1. adsorbed NO on bare Al(111), coverage 0.91 per nm², intact: r2SCAN+rVV10 (remark: at best metastable, as a reacted form is lower in r2SCAN+rVV10) ΔWF on adsorption 0.33 eV, magnitude of the net Hirshfeld spin moment on the adsorbate 0.00 μB
2. TaCl adsorbed on Al-terminated Al3Ta(110) precovered with 8.6 C per nm², 1.4 nm² cell: rev-vdW-DF2 (remark: the surface itself rearranges; the layer has a lower arrangement that the search missed; may include a further rebuilding of the surface) adsorption-induced work function shift Δφ 0.32 eV, highest harmonic vibrational frequency of the adsorbate 355 1/cm